Formula; Symmetry; Method; Remark; Average electron effective mass [mₑ]
ordered MgTe0.5S0.5; Cm; DFT-LDA; -; 0.23
Bi4Se3SCl4; Pm; rev-vdW-DF2; -; 0.35
KLi2F3; I4/mmm; GGA-PBEsol; -; 0.62
Rb2Cd2OSeS; P-1; GGA-PBEsol; -; 0.21
K6O2Se; P-31m; GGA-PBEsol; -; 0.36
Rb2K2OBr2; I4/mmm; r2SCAN meta-GGA; -; 0.40
AgZnCdAlS4; I-4; r2SCAN-L; -; 0.21
ordered Mg0.4Zn0.6O; C2; r2SCAN+D3(BJ)-ATM; -; 0.28
Sn2PtS5Se; Cm; vdW-DF-C09; -; 0.74
BeZnHg3Te5; P1; GGA-PBEsol; -; 0.03
Li3AsSSe3; Cm; vdW-DF-cx; doubtful; 0.93
NaSrPb3B3N6; R-3m; mTASK; -; 0.35